- intermediate 2 of the aqueous Ga(OH)2(H2O)-AsH2 + H3PO4 reaction (Ga-As bond breaking, cluster model of GaAs), 3 further explicit waters, etchant at 1 mol/L, a path on which the metal first binds the new group; at this point: with the bond whole and a new group other than water on the metal: ωB97M-V/SMD//B3LYP-D4 Wiberg bond order (WBO) of the gallium–arsenic bond to the leaving group 0.48, IAO charge on the leaving As 0.32 e